Within r2SCAN meta-GGA, Sn3Sr2Zn in Pmm2 is found to have an interband ε2 (0.5 eV) of 41, an interband ε2 (0.75 eV) of 18, an interband ε2 (1 eV) of 17, an interband ε2 (1.25 eV) of 14, an interband ε2 (1.5 eV) of 13 and an interband ε2 (2 eV) of 18.

Within r2SCAN meta-GGA, Ag2Cu4Sr3 in C2/m is found to have an interband ε2 (0.5 eV) of 41, an interband ε2 (0.75 eV) of 22, an interband ε2 (1 eV) of 9.7, an interband ε2 (1.25 eV) of 15, an interband ε2 (1.5 eV) of 15 and an interband ε2 (2 eV) of 11.